Simulation summary

Crystal  System  Theory  Remark  Electronic reaction energy [eV]  Reaction free energy with each gas at 1 bar (200 °C) [eV]  Reaction free energy with each gas at 1 bar (300 °C) [eV]  Reaction free energy with each gas at 1 bar (400 °C) [eV]
reaction MoCp(CO)2(NO)(g) + 3 O2(g) → Mo(s) + 3 CO2(g) + HCN(g) + 3 CO(g) + 2 H2(g)  -  rev-vdW-DF2  this method missed its lab check, putting depositions too far uphill  -8.91  -12.69  -13.37  -14.05
reaction 3 IrCl(CO)3(g) + 13 SiH2I2(g) → Ir3Si5(s) + 13/2 SiI4(g) + 3/2 SiCl2(g) + 9 CO(g) + 13 H2(g)  -  RPBE//rev-vdW-DF2  this method missed its lab check, putting depositions too far uphill  2.00  -5.78  -7.21  -8.65
the reaction Ru(Me-amd)2(CO)2(g) + 4 HCOOH(g) → Ru(s) + 4 HCN(g) + 10 CO(g) + 11 H2(g)  Me-amd: N,N'-dimethylacetamidinate  optB88-vdW//rev-vdW-DF2  this method missed its lab check, putting depositions too far uphill  18.40  2.12  -0.62  -3.38
IrF6 (g) + 3 HCOOH (g) = Ir (s) + 3 CO2 (g) + 6 HF (g)  -  RPBE//rev-vdW-DF2  this method missed its lab check, putting depositions too far uphill  -6.31  -9.66  -10.31  -10.97